Calculated properties

The neutral tantalum vacancy (V_Ta) in a sheet of NiTa2S6 (nickel tantalum sulfide) (27-atom cell, from the pure elements) was studied in PET-OMat-S (machine-learned potential), where its formation energy E_f equals 6.27 eV.
ordered Sn0.5Ge0.5Si2N4 (Pm) was studied in GFN1-xTB (tight binding), where its empirically estimated Vickers hardness equals 10.12 GPa, its longitudinal wave velocity of the polycrystalline aggregate equals 7.384 km s⁻¹, its transverse elastic wave velocity in the polycrystal equals 4.016 km s⁻¹ and its elastic-constant Debye temperature TD equals 584.8 K.
The (110) surface of Zr3Ti2Ag (P4/mmm) (6.5 Å film) was studied in WC, where its electron work function equals 3.32 eV.
Within DFT-LDA, a (110)-oriented slab of Sc4Ru3Si (scandium ruthenium silicide) (about 9 Å thick (on the ordered crystal's own axes)) is found to have an electron work function of 4.34 eV.
Mg4Mo3WN8 (Imm2) was studied in DFT (PBEsol), where its directional harmonic mean hole mass ⟨1/mh*⟩⁻¹ equals 0.400 m_e and its enthalpy of mixing ΔH_mix from the P63/mmc end members MgMoN2 and MgWN2 equals -1.592 meV per atom.
The (11-20) facet of Ag5Cu intermetallic (P-3m1) (8.5 Å film) was studied in HSE06 hybrid DFT, where its computed energy gap equals 0.00 eV.
The (11-20) surface of RuCu (P-6m2) (3.9 Å film) was studied in SOGGA (remark: doubtful: it includes the strain energy of another functional's geometry), where its surface energy γ equals 2.65 J m⁻².
Within HSE06 hybrid DFT, YSc2Pd4Zn (R-3m) is found to have a computed energy gap of 0.00 eV.